{"compound": "Cu3Ag3Sn2", "space_group": "P4mm", "system": "-1.5% biaxial strain in the (001) plane", "method": "DFT-r2SCAN", "density of states within about 0.2 eV of the Fermi level [states/eV per atom]": 0.269, "mean in-plane stress, positive in tension [GPa]": -0.819}
{"compound": "SnCdSeTe", "space_group": "Pm", "system": "on the lattice of SnGeSeTe", "method": "DFT (LDA)", "density of states within about 0.2 eV of the Fermi level [states/eV per atom]": 0.125}
{"compound": "Mn₃Fe₄Co", "space_group": "C2/m", "method": "DFT (LDA)", "density of states within about 0.2 eV of the Fermi level [states/eV per atom]": 1.278, "spin polarisation near the Fermi level [%]": 36.50, "largest spin moment on one atom [μB]": 2.170}
{"compound": "HfTi₂N₃", "space_group": "I4/mmm", "method": "DFT (LDA)", "density of states within about 0.2 eV of the Fermi level [states/eV per atom]": 0.382}
{"compound": "TaWCo6", "space_group": "P-6m2", "system": "-1.2% uniaxial strain along [11-20]", "method": "DFT-PBEsol", "density of states within about 0.2 eV of the Fermi level [states/eV per atom]": 0.950, "energy relative to the unstrained cell [meV/atom]": 2.253, "uniaxial stress, positive in tension [GPa]": -5.103}
{"compound": "Pt₂In₃", "space_group": "P3̄m1", "method": "revPBE", "density of states within about 0.2 eV of the Fermi level [states/eV per atom]": 0.243}
{"compound": "ZrSeTe", "system": "sheet", "method": "optB88-vdW", "density of states within about 0.2 eV of the Fermi level [states/eV per atom]": 0.193}
{"compound": "TiReS₄", "system": "freestanding sheet", "method": "DFT-PBEsol", "density of states within about 0.2 eV of the Fermi level [states/eV per atom]": 0.320}